| Formula | Space group | System | Method | Remark | Result | lab value |
|---|---|---|---|---|---|---|
| Nb$_5$TaN$_6$ | P-6, #174 | - | SCAN | - | computed band gap 0.00 eV | - |
| ordered Sn$_{0.25}$Si$_{0.75}$ | P3m1, #156 | - | PET-OMAD-S (machine-learned potential) | - | formation energy 0.13 eV per atom | - |
| NbTi$_2$CN$_2$ | Imm2, #44 | - | LDA+SOC | - | density of states within about 0.4 eV of the Fermi level 0.378 states/eV per atom | - |
| V$_2$ScK$_2$CsO$_8$ | P-3m1, #164 | - | GGA-PBE | doubtful | hole mass (harmonic mean over directions) 3.073 m_e | - |
| nickeline (NiAs) | P6$_3$/mmc, #194 | (11-20) surface plane, 9.1 Å thick film | revPBE | - | density of states within about 0.4 eV of the Fermi level 0.586 states/eV per atom | - |
| CuI | P4/nmm, #129 | 2D sheet, 1 monolayer | PBE+D3(BJ) | - | electron affinity 2.64 eV | CuI (F-43m): electron affinity = 3 eV |
| (11-20)-oriented Bi-I surface | - | 9.2 Å thick film | GGA-PBE | - | surface energy 0.30 J/m² | Bi (phase not stated): mean surface energy = 0.521 J/m² (512 K, in vacuum or argon) |
| TiO$_2$(B) | C2/m, #12 | (100) surface plane, 11.8 Å thick film | Buckingham (force field) | - | surface energy 1.20 J/m² | TiO2 (rutile, P42/mnm): mean surface energy = 2.2 J/m² (calorimetry) |